amorphous Hf0.5In0.5O1.5N0.17 on GaN
functional: dielectric-dependent PBE0
remark: a learned potential made the glass
calculated insulator band gap: 3.605 eV

a-Be0.8Ca0.2O gate dielectric on 4H-SiC
functional: dielectric-dependent PBE0
remark: a learned potential made the glass
calculated insulator band gap: 7.129 eV

a-Hf0.9Al0.1O1.95 gate dielectric on 1L-WS2
functional: dielectric-dependent PBE0
remark: a learned potential made the glass; this method failed its lab check
calculated insulator band gap: 6.067 eV

a-Ge0.9Si0.1O2 gate dielectric on Ge
functional: dielectric-dependent PBE0
remark: a learned potential made the glass; this method failed its lab check
calculated insulator band gap: 7.262 eV

a-Al0.8Ca0.2O1.02N0.25 gate dielectric on 1L-MoS2
functional: dielectric-dependent PBE0
remark: a learned potential made the glass; this method failed its lab check
calculated insulator band gap: 5.648 eV

a-TiO1.45N0.36 gate dielectric on 1L-WS2
functional: dielectric-dependent PBE0
remark: a learned potential made the glass; this method failed its lab check
calculated insulator band gap: 3.437 eV

a-Sn0.7La0.3O1.85 gate dielectric on GaN
functional: dielectric-dependent PBE0
remark: a learned potential made the glass
calculated insulator band gap: 3.845 eV

a-Si3N4 gate dielectric on InAs
functional: dielectric-dependent PBE0
remark: a learned potential made the glass; this method failed its lab check
calculated insulator band gap: 4.655 eV

a-Mg0.7Al0.3O1.15 gate dielectric on 4H-SiC
functional: dielectric-dependent PBE0
remark: a learned potential made the glass
calculated insulator band gap: 6.147 eV

a-AlDyO3 gate dielectric on GaN
functional: dielectric-dependent PBE0
remark: a learned potential made the glass; 4f levels left out
calculated insulator band gap: 6.302 eV

a-Ti0.8Sc0.2O1.63N0.18 gate dielectric on Si3Ge
functional: dielectric-dependent PBE0
remark: a learned potential made the glass; this method failed its lab check
calculated insulator band gap: 4.063 eV

a-Nb0.6La0.4O2.1 gate dielectric on GaN
functional: dielectric-dependent PBE0
remark: a learned potential made the glass
calculated insulator band gap: 5.186 eV

a-Sc0.8Zn0.2O1.4 gate dielectric on GaN
functional: dielectric-dependent PBE0
remark: a learned potential made the glass
calculated insulator band gap: 5.455 eV

amorphous Ga0.8Ti0.2O1.16N0.29 on SiGe3
functional: dielectric-dependent PBE0
remark: a learned potential made the glass; this method failed its lab check
calculated insulator band gap: 4.289 eV

a-GaO1.29N0.14 gate dielectric on 1L-WS2
functional: dielectric-dependent PBE0
remark: a learned potential made the glass; this method failed its lab check
calculated insulator band gap: 4.289 eV

a-Si0.9Be0.1O1.16N0.5 gate dielectric on GaN
functional: dielectric-dependent PBE0
remark: a learned potential made the glass
calculated insulator band gap: 6.829 eV

a-Si0.7Nb0.3O1.84N0.2 gate dielectric on 4H-SiC
functional: dielectric-dependent PBE0
remark: a learned potential made the glass
calculated insulator band gap: 5.916 eV

a-B0.6Hf0.4O1.46N0.16 gate dielectric on Si
functional: dielectric-dependent PBE0
remark: a learned potential made the glass; this method failed its lab check
calculated insulator band gap: 6.747 eV

a-AlTaO4 gate dielectric on 1L-MoS2
functional: dielectric-dependent PBE0
remark: a learned potential made the glass; this method failed its lab check
calculated insulator band gap: 6.361 eV

amorphous Lu0.6Zr0.4O1.7 on GaN
functional: dielectric-dependent PBE0
remark: a learned potential made the glass
calculated insulator band gap: 5.757 eV

a-Ga0.8Sr0.2O1.4 gate dielectric on 4H-SiC
functional: dielectric-dependent PBE0
remark: a learned potential made the glass
calculated insulator band gap: 5.156 eV

a-Ca0.9Mg0.1O gate dielectric on Ga2AsSb
functional: dielectric-dependent PBE0
remark: a learned potential made the glass; this method failed its lab check
calculated insulator band gap: 4.812 eV

a-Mg0.6Ga0.4O1.2 gate dielectric on 1L-WSe2
functional: dielectric-dependent PBE0
remark: a learned potential made the glass; this method failed its lab check
calculated insulator band gap: 5.315 eV

amorphous Mg0.7Hf0.3O1.3 on GaN
functional: dielectric-dependent PBE0
remark: a learned potential made the glass
calculated insulator band gap: 5.996 eV